{"formula": "Li3Mn2(HP2O7)(P2O7)", "sg": "P1", "xc": "hybrid DFT (HSE06)", "calculated direct gap Eg^dir [eV]": 5.48}
{"formula": "Li3Pm3ZrSe8", "sg": "R-3m", "xc": "hybrid DFT (HSE06)", "remark": "4f levels left out", "calculated direct gap Eg^dir [eV]": 1.76}
{"formula": "Sr7SiN6", "sg": "Pbcn", "xc": "hybrid DFT (HSE06)", "calculated direct gap Eg^dir [eV]": 2.20, "calculated Eg (with SOC) [eV]": 2.20}
{"formula": "Pt2LiK2O6", "sg": "C2/m", "xc": "hybrid DFT (HSE06)", "calculated direct gap Eg^dir [eV]": 0.20}